DFT results

With r²SCAN, we obtain for a Mo interstitial in rhombohedral YOF (remark: the spin is unsure; a lower state may be missing) an unpaired-spin count for q = 0 of 0.0.
With HSE, we obtain for the Si-Sb pair (Siᵢ–Sb(Si)) in diamond cubic Si (charge 0, spin 1/2, about Cs symmetry, nucleus: Si with 4 Si at 2.32 to 2.37 Å, 5.08 Å from the atom with the most spin, mean of 2 alike) (remark: the isotropic part lacks core polarization) a smallest-magnitude principal value of the ²⁹Si hyperfine tensor of -39.6 MHz, an intermediate-magnitude principal value of the ²⁹Si hyperfine tensor of -39.8 MHz and a largest-magnitude principal value of the ²⁹Si hyperfine tensor of -50.0 MHz.
With RPA@PBEsol//r2SCAN+rVV10, we obtain for SiH4 adsorbed on 4H-SiC(0001), with one OH on each top Si atom (coverage 1.02 per nm², intact) (remark: not checked against measurements; an idealized termination) an adsorption energy, defined as E(adsorbate/surface) − E(surface) − E(free adsorbate) of -0.13 eV.
With r2SCAN + Landauer transport, we obtain for the fcc Rh(111) / melt-quenched Ti₃SiN₄ (≈ 10 Å) / fcc Rh(111) trilayer (mean of 3 small samples, listed from the bottom up, close-packed rows parallel, the two leads aligned) (remark: this method missed its lab check on sharp joins of pure metals; a learned potential made the glass) a resistance–area product (RA) of 12.2 fΩ m².
Calculations on LaNiIn₄ in Cmcm, #63 (at the r2SCAN equilibrium geometry, lattice constants ordered a < c < b) with HSE06 + Boltzmann transport with a constant mean free path (remark: the same calculation in r2SCAN missed its lab check; a component's sign depends on the scattering that is assumed) yield an ordinary Hall effect (OHE) coefficient in a weak a-axis magnetic field at 295 K (negative for electrons) of 1.10 ×10⁻¹⁰ m³/C, an ordinary RH at 295 K (H ∥ b, low-field limit, negative if electron-like) of 3.93 ×10⁻¹⁰ m³/C, a 295 K low-field ordinary Hall coefficient (B along c, electrons negative, holes positive) of 4.58 ×10⁻¹⁰ m³/C and an ordinary ⟨RH⟩ (295 K, B → 0, orientation average) of 3.21 ×10⁻¹⁰ m³/C.
Calculations on a single W atom adsorbed on clean TiN(100) with r2SCAN+rVV10 (remark: the program warned about an electronic state) yield a shortest adatom–N bond length at the global-minimum site of 1.89 angstrom, an adatom height at the lowest-energy site, relative to the outermost atom of the clean surface of 1.72 angstrom, a Bader charge in the most favourable adsorption site of -0.21 e and an unsigned Hirshfeld spin moment of the adatom in its ground-state adsorption site of 0.97 μ_B.
With HSE06 on r2SCAN geometries, we obtain for an H atom (neighbours Zn at 1.66 Å (which has 4 O); nearest O at 2.10 and 2.19 Å) at interstitial H (charge 0; as H on metal; nearest metals Zn at 1.7 Å, Ga at 2.2 Å, Ga at 2.7 Å, In at 2.9 Å and Zn at 3.2 Å) in amorphous InGaZnO4 (cooled at 3 K/ps) (remark: a learned potential made the glass; this form is never the stable one in HSE06) a s-orbital spin population in the atom's PAW sphere of 0.227 electrons.
Calculations on Ca-doped wurtzite ZnO with Ca on 8.33% of cation sites ((0001) film, +3% biaxial strain, one Zn₄₄Ca₄O₄₈ SQS) with DFT-LDA (remark: not checked against measurements) yield a thickness coupling coefficient kt² of 21.2 %.
With DFT-LDA, we obtain for perovskite SrTiO₃:La,Al (1 La_Sr + 1 Al_Ti per 4 f.u.) (most stable configuration found, (001)-oriented film, +2% epitaxial strain, P1 symmetry, pseudocubic a ≤ b) (remark: not checked against measurements; for one orientation of the dopants; its symmetry isn't settled) a cell length a of 3.902 angstrom, a lattice constant b of 3.902 angstrom, a lattice parameter c of 3.776 angstrom, a volume per formula unit of 57.48 Å3, an average M–X–M angle between connected octahedra of 168.8 deg and a largest departure of a unit-cell angle from 90° of 0.1 deg.
With r2SCAN on HSE06 geometries, we obtain for P on O's site in monoclinic HfO2 in P21/c (charge 0, spin 1/2, on the O site with 3 Hf at a mean 2.08 Å, about C1 symmetry, nucleus: Hf with 6 O at 2.06 to 2.28 Å and 1 P at 2.45 Å, 2.45 Å from the atom with the most spin) (remark: this charge is never the stable one; the isotropic part lacks core polarization) an isotropic hyperfine coupling constant of ¹⁷⁷Hf of 72.4 MHz and a dipolar ¹⁷⁷Hf hyperfine coupling constant T (A∥ = a_iso + 2T) of 7.11 MHz.
With GGA-PBEsol, we obtain for the band of the torsion of OH bonded to Si (the lower in wavenumber of 2 such; 2 modes per cell) at the reacting site after the step O-SiHCl2* + H2O → O-SiHCl(OH)* + HCl (earlier: SiHCl3 binds at O-H and loses Cl as HCl) on amorphous SiO2 with 4.1 OH per nm² (1.5 nm² cell) (remark: such values missed their lab check in r2SCAN+rVV10; one small patch, and a learned potential made the glass; the product may have lower forms; less sure, as it couples to atoms that were held) a harmonic band position averaged over modes with intensities as weights of 672 cm⁻¹.
Calculations on a vacant Ga site in beta-Ga₂O₃ in C2/m, #12 (4-coordinate Ga site, mean Ga–O bond length 1.84 Å, spin-only moments 2 μB (charge -1) and 1 μB (charge -2), charge -2 in a higher-lying local minimum) with HSE (remark: one charge is never the lowest (negative U); such energies were too low in their lab check) yield a classical (Franck-Condon) emission energy for radiative electron capture at charge -1 of 0.75 eV and a vertical optical ionization energy, electron to the conduction band, initial charge state -2 of 3.24 eV.
With RPBE, we obtain for aluminum diffusion in the Cu lattice (remark: the same calculation in r2SCAN missed its lab check) a vacancy-mediated migration barrier of substitutional Al on Cu sites, as an Al–vacancy pair of 0.65 eV.
Calculations on the F-transfer step from adsorbed PF₃ to the Ir(111) surface, PF₃* → PF₂* + F* with optB88-vdW//rev-vdW-DF2 (remark: not checked against measurements) yield a reaction energy with each species adsorbed separately of 0.64 eV.
Calculations on Ca7Ni4Sn13 in P4/m (r2SCAN structure) with LAK yield a G/A (ballistic) across (001) of 0.372 ×10¹⁵ S/m², a G/A (ballistic) across (100) of 0.179 ×10¹⁵ S/m², a G/A (ballistic) across (110) of 0.181 ×10¹⁵ S/m², a G/A (ballistic) across (101) of 0.355 ×10¹⁵ S/m² and a G/A (ballistic) across (111) of 0.340 ×10¹⁵ S/m².
Calculations on the reaction Ga (adatom) + Ge (top layer) → Ga (top layer) + Ge (adatom) (an adatom's exchange into the top layer) on adsorbate-free Ge-terminated Si(001) surface with 2×1 periodicity (lateral cell area of 2.36 nm²) with transition-state theory on r2SCAN+rVV10 (remark: not checked against measurements) yield a log₁₀ of the first-order rate constant for barrier crossing at 400 °C, in s⁻¹ of 6.5, a log₁₀ of the first-order rate constant for barrier crossing at 600 °C, in s⁻¹ of 7.9, a log₁₀ of the first-order rate constant for barrier crossing at 800 °C, in s⁻¹ of 8.8 and a log₁₀ of the first-order rate constant for barrier crossing at 1000 °C, in s⁻¹ of 9.4.
With harmonic transition-state theory on rev-vdW-DF2, we obtain for the H-transfer step from adsorbed BHOH to the Ru(0001) surface, BHOH* → BOH* + H* (remark: this method missed its lab check on barriers; a bond is so stretched that an adsorbate may be little more than its pieces) a log10 of the forward rate constant in s⁻¹ at 200 °C of 13.0, a log10 of the forward rate constant in s⁻¹ at 300 °C of 13.1 and a log10 of the forward rate constant in s⁻¹ at 400 °C of 13.1.
Calculations on interstitial C at the coincidence interface of tetragonal MoSi2(110) with Si-terminated 3C-SiC(111) (most stable site, one solute atom per 0.71 nm², matched at 4:9 surface cells, rotated by 0.1°, SiC strained by -2% and -2.3%) with r²SCAN (remark: an idealized interface, with no sites tried inside the SiC) yield a solute-to-nearest-Si distance for the C solute of 1.79 angstrom, a solute-to-nearest-Mo distance for the C solute of 2.43 angstrom, a Bader charge on the C solute atom of -2.62 e and a Voronoi atomic volume of segregated C of 10.5 Å3.
With ωB97X-D3(BJ), we obtain for gaseous InMe2(OSiH3)⁻ (doublet, anion of: dimethyl(siloxo)indium) a charge on the In atom from Hirshfeld population analysis (HPA) of 0.22 e, a q_Hirshfeld per Me ligand of -0.32 e, a Hirshfeld charge on the siloxo ligand of -0.58 e, a Hirshfeld spin population on the In atom of 0.72, an unpaired spin population on each methyl ligand from Hirshfeld analysis of 0.11 and a Hirshfeld spin population on the siloxo ligand of 0.06.
With scalar-relativistic CCSD(T), we obtain for a two-atom system of uncharged Zn and Xe in free space (lowest-energy electronic solution found, vs. two non-interacting atoms) (remark: not checked against measurements) an interaction energy at a separation of 2.8 Å of 0.608 eV, an interaction energy at a separation of 3 Å of 0.354 eV, an interaction energy at a separation of 3.25 Å of 0.169 eV, an interaction energy at a separation of 3.5 Å of 0.071 eV and an interaction energy at a separation of 3.75 Å of 0.021 eV.
With CCSD(T)//ωB97X-D3(BJ), we obtain for the SnF₂Cl⁺ + Cl + 2e⁻ channel in electron ionization of gaseous SnF₂Cl₂ (remark: not checked against measurements) a 0 K thermochemical threshold energy of 13.11 eV.
With r2SCAN+rVV10, we obtain for the etch step HCl(g) → Cl (on 1 Ta) + H (on 1 C) (HCl breaking its H-Cl bond) on bare TaC(100) (1.29 nm² cell) (remark: not checked against measurements) a reaction energy from the separated reactants to the product of -1.42 eV.
With LAK on r2SCAN geometries, we obtain for GaAs:Sn (F-43m, [Sn] = 1.4×10²¹ cm⁻³, 6.25% of the Ga sublattice) (neutral dopants in a periodic supercell, undoped r2SCAN lattice parameters, without SOC) (remark: not checked against measurements) a dopant scattering strength for electrons 0.41 eV from the band edge at scattering vector 1.11 Å⁻¹, as rms matrix element times cell volume of 46 eV Å³.
With B2GP-PLYP-D3(BJ)//ωB97X-D3(BJ), we obtain for the gas-phase ion-pair formation e⁻ + RuI(CO) → Ru(CO)⁺ + I⁻ + e⁻ (remark: not checked against measurements; a ground state's spin is unsure) a 0 K thermochemical threshold energy of 7.16 eV.